First-principles data

ScAgCuCd in F-43m, no. 216, with the lattice vectors of ScAgCuIn
functional: HSE06
density of states within about 0.2 eV of the Fermi level: 0.518 states/eV per atom
mean Fermi velocity: 6.207 10⁵ m/s

Hf3TaP4 in P3m1, no. 156
functional: SevenNet-l3i5 (machine-learned potential)
lowest optical phonon at the zone centre (negative if imaginary): 68.77 cm⁻¹

Mn6InGaC2 in Fm-3m
functional: HISS
volume: 14.9 Å³/atom

Ba2SrAs2 in P-3m1, no. 164, biaxially strained by +0.75% in the (0001) plane
functional: PET-OMAD-S (machine-learned potential)
volume: 35.5 Å³/atom

Rb2K2SeS in Pmn21, no. 31
functional: PBEsol
static permittivity: 8.9

Cs2ZnCl4 in I4/mmm, no. 139
functional: HSE06
bulk modulus: 16 GPa

Ti3V3MoW2Co3 in Imm2, no. 44
functional: r2SCAN
theoretical band gap: 0.00 eV

AlIn3SnO8 in Cm, no. 8
functional: HSE06+BSE
refractive index at 589 nm with excitons: 1.974

InAl3Bi4 in P3m1, no. 156
functional: SevenNet-l3i5 (machine-learned potential)
remark: without LO-TO splitting
top optical phonon: 205 cm-1

MgSiO3 in R-3, on the lattice of MgGeO3
functional: r2SCAN
theoretical smallest direct gap: 5.549 eV
expt.: unstrained MgSiO3 (enstatite, Pbca): band gap 8.8 eV (300 K, normal-incidence specular reflectance)

TiWSi in P4/nmm, no. 129, with the lattice vectors of TiVSi
functional: HISS
density of states within about 0.2 eV of the Fermi level: 0.401 states/eV per atom

zinc blende AlSb, biaxially strained by -1.5% in the (110) plane
functional: DD-PBE0
theoretical band gap: 1.47 eV
expt.: unstrained AlSb (zincblende, F-43m): band gap 1.58 eV (300 K)

half-Heusler TaFeSb in F-43m, +1.6% biaxial strain in the (111) plane
functional: MS1
volume: 17.3 Å³/atom

ScTaO4 in I41md, no. 109, with the lattice vectors of GaTaO4
functional: LDA
theoretical band gap: 3.32 eV

AlB2-type CaSi2
functional: r2SCAN
lowest optical phonon at the zone centre (negative if imaginary): -62.39 cm⁻¹

MgAs2O4 in C2/m, no. 12
functional: PBEsol
remark: doubtful: two programs disagree under PBEsol
volume: 14.2 Å³/atom

AuSn2 in Pnnm, no. 58, biaxially strained by +1.5% in the (010) plane
functional: rev-vdW-DF2
density of states within about 0.2 eV of the Fermi level: 0.428 states/eV per atom
mean in-plane stress, positive in tension: 0.841 GPa

NbNiPd in I4mm, no. 107
functional: PET-OMat-S (machine-learned potential)
volume: 14.8 Å³/atom

ScAgSe2 in P-421m, no. 113
functional: PET-OMat-S (machine-learned potential)
remark: without LO-TO splitting
top optical phonon: 217 cm-1

LiCuAl2Se4 in I-4, no. 82
functional: PBEsol
lowest optical phonon at the zone centre (negative if imaginary): 63.94 cm⁻¹
mean electronic relative permittivity: 6.573
long-wavelength refractive index (mean over directions): 2.564
birefringence (extraordinary less ordinary index): -0.013

YNiGa in P63/mmc
functional: PET-OMat-S (machine-learned potential)
lowest optical phonon at the zone centre (negative if imaginary): 90.33 cm⁻¹

Au3N in Pm-3m, no. 221
functional: PBEsol
bulk modulus: 120 GPa

CuAl5 in Pmmm, on the lattice of AgAl5
functional: r2SCAN
theoretical band gap: 0.00 eV

CaMg6Y in P4/mmm, no. 123
functional: LDA
theoretical band gap: 0.00 eV